First-principles data

MnWO₄(SeO₃) (space group P3̄) by r²SCAN+U+rVV10 → calculated density 5.95 g/cm³, energy above the convex hull of competing phases 65 meV atom⁻¹
Ca₄HfAs₄ (space group P2₁2₁2₁) by r²SCAN+rVV10 → calculated density 4.68 g/cm³, energy above the convex hull of competing phases 44 meV atom⁻¹, cohesive energy 4.42 eV atom⁻¹
Fe3O3(OH)3·H2O (space group P1) by r²SCAN+U+rVV10 → incompressibility 115 GPa
TiVSn (space group P6₃/mcm) by DFT (r2SCAN) → heat of formation -0.20 eV atom⁻¹
Cr₂Sn₂S₅ (space group Cmcm) by r²SCAN+rVV10 → heat of formation -0.69 eV atom⁻¹
PtCd₄ (space group Im3̄m), no spin by DFT (r2SCAN) → calculated density 8.89 g/cm³, cohesive energy 2.25 eV atom⁻¹, DOS at E_F 0.229 per eV per atom
Ca₂Fe₃RuGe₄ (space group P1) by DFT (r2SCAN) (remark: the magnetic order is undecided) → largest atom-resolved magnetic moment 2.69 μB, magnetization 0.00 T, magnitude of the spin polarization at the Fermi level 0.00 %, lowest energy among non-FM spin configurations, referenced to FM -2 meV per magnetic atom
Mo₃SiC₂ (space group P6₃/mmc) by DFT (r2SCAN) → calculated density 7.92 g/cm³, energy above the convex hull of competing phases 244 meV atom⁻¹, cohesive energy 6.14 eV atom⁻¹, DOS at E_F 0.50 per eV per atom